Zr4ZnInN2 in P-6m2 by DFT-r2SCAN -> phonon-limited basal-plane resistivity at 300 K 61.14 μΩ-cm, ρ_ph(300 K) along c 130.7 μΩ-cm, dimensionless electron–phonon coupling λ_el-ph 0.692, electron MFP at 300 K 4.250 nm
tetragonal intermetallic Ti2V2Pt in I4/mmm by DFT-r2SCAN -> phonon-limited basal-plane resistivity at 300 K 30.96 μΩ-cm, ρ_ph(300 K) along c 67.30 μΩ-cm, dimensionless electron–phonon coupling λ_el-ph 0.680, electron MFP at 300 K 2.848 nm
Hf3ZrCN3 in P4/mmm by DFT-r2SCAN -> phonon-limited basal-plane resistivity at 300 K 16.38 μΩ-cm, ρ_ph(300 K) along c 25.69 μΩ-cm, dimensionless electron–phonon coupling λ_el-ph 0.743, electron MFP at 300 K 5.217 nm
tetragonal intermetallic ZnCo3Al2 in P4/mmm by DFT-r2SCAN -> phonon-limited basal-plane resistivity at 300 K 4.077 μΩ-cm, ρ_ph(300 K) along c 5.600 μΩ-cm, dimensionless electron–phonon coupling λ_el-ph 0.066, electron MFP at 300 K 35.05 nm